Computed values

RhCuAl [F-43m] / DFT-r2SCAN / elastic Debye temperature: 118.2 K
RuPd [P4/mmm, no. 123] / PET-OMAD-S (machine-learned potential) / elastic Debye temperature: 443.3 K
GaInN2 [R3m] / DFT-PBEsol / elastic Debye temperature: 456.6 K
LiGa2 [Fm-3m, no. 225] / DFT-r2SCAN / elastic Debye temperature: 157.3 K
AlBN2 [P-4m2, no. 115] / DFT-PBEsol / elastic Debye temperature: 1205 K
Ta2Ag [P-3m1, no. 164] / DFT-PBEsol / elastic Debye temperature: 238.2 K
GaAl2PSb2 [Cm] / PET-MAD-S 1.6 (machine-learned potential) / elastic Debye temperature: 317.6 K
NiCuRu [P3m1, no. 156] / DFT-r2SCAN / elastic Debye temperature: 449.7 K